DFT results

Compound; Symmetry; System; Functional; Remark; Result
magnesium oxide; -; boron-on-magnesium substitution, charge +1, C3v symmetry, local vibrational mode: the 3rd highest of 3; HSE06 at r2SCAN's lattice; its lab check passed, but had no case like this; vibrational frequency in the harmonic approximation 761 1/cm
gallium arsenide; -; boron-vacancy pair (B_Ga–Va_As), charge +1, Cs symmetry, local vibrational mode: the 3rd highest of 3; r2SCAN; -; "vibrational frequency in the harmonic approximation 368 1/cm; harmonic wavenumber for a supercell of 64 lattice sites with single-k-point sampling 370 1/cm; harmonic LVM frequency for ¹⁰B instead of ¹¹B at the defect B site 385 1/cm"
α-cristobalite SiO₂(101) with a single-silanol density of 4.9 nm⁻²; -; "band of the Si-O stretch of O bonded to Hf and Si (mixed with the Hf-O stretch of O bonded to Hf and Si; one mode per cell) at the reacting site before the step Hf-O-H* + Ti(OMe)4 → Hf-O-Ti(OMe)3* + MeOH (earlier: HfCl4 binds at O-H and loses Cl as HCl, then H2O replaces the grafted group's Cl with OH, releasing HCl (three times)), in-plane cell area of 1.6 nm²"; PBEsol; such values missed their lab check in r2SCAN+rVV10; vibrational frequency in the harmonic approximation 1036 1/cm
gallium nitride; -; silicon-fluorine pair (Si_Ga–Fᵢ), charge 0, Cs symmetry, local vibrational mode: the 6th highest of 10 found about its light atoms, shared by the defect's F and Si, in a phonon gap; r2SCAN; "its lab check passed, but had no case like this; further local modes may be missing"; "vibrational frequency in the harmonic approximation 447 1/cm; harmonic frequency with the defect's ²⁸Si replaced by ³⁰Si 444 1/cm"
amorphous InGaZnO₄ with 6.9 OH/nm²; -; band of the antisymmetric deformation of CH3 bonded to Al (2 modes per cell) at the reacting site before the step O-AlMe(OiPr)* + H2O → O-Al(OH)(OiPr)* + CH4 (earlier: AlMe2(OiPr) monomer binds at O-H and loses Me as CH4), in-plane cell area of 1.2 nm²; r2SCAN+rVV10; "such values missed their lab check in r2SCAN+rVV10; one small patch, and a learned potential made the glass"; "intensity-weighted ⟨ν̃_harm⟩ 1445 1/cm; harmonic wavenumber ν̃ of the deuterated analogue (D instead of H) 1043 1/cm"
Ge(100)-(2×1):H with one H bonded to each Ge of every dimer; -; "band of the Ge-N stretch of N bonded to two C and Ge (mixed with the motion of the slab's own bonds; the lower in wavenumber of 2 such; one mode per cell) at the reacting site after the step Ge-H* + Hf(NEtMe)4 → Ge-NEtMe* + HfH(NEtMe)3, in-plane cell area of 1.3 nm²"; r2SCAN+rVV10; the product may have lower forms; "vibrational frequency in the harmonic approximation 343 1/cm; harmonic wavenumber ν̃ of the deuterated analogue (D instead of H) 308 1/cm"
cubic BAs; F-43m; interstitial H, charge +1, Cs symmetry, local vibrational mode: the 3rd highest of 3, in a phonon gap; r2SCAN; "its lab check passed, but had no case like this; less sure, as it changed much with one k-point"; "vibrational frequency in the harmonic approximation 370 1/cm; wavenumber ν̃ in the harmonic approximation for ²H on the defect's H site 340 1/cm; ω_harm (¹¹B → ¹⁰B at one B site 1.26 Å from the defect H) 379 1/cm"
ferroelectric orthorhombic hafnium oxide; -; carbon-hydrogen pair (C_O–Hᵢ), charge +1, at a 3-fold site of O, C1 symmetry, local vibrational mode: the highest of 4, mainly a stretch of C-H; r2SCAN; -; "vibrational frequency in the harmonic approximation 3055 1/cm; wavenumber ν̃ in the harmonic approximation for ²H on the defect's H site 2238 1/cm; harmonic wavenumber ν̃ with the defect's carbon-12 atom replaced by carbon-13 3047 1/cm"